Computed values

Within DFT-r2SCAN, rhodium at the silicon position in tetragonal molybdenum disilicide (#139) (remark: not checked against measurements) is found to have a formation energy relative to the most stable Rh site in the extreme Mo-rich limit, where a native defect has zero formation energy of 0.00 eV, a formation energy relative to the most stable Rh site in the extreme Si-rich limit, where a native defect has zero formation energy of 6.81 eV and a relative formation energy of Rh (most stable site = 0) at chemical potentials midway between the two limits of 2.39 eV.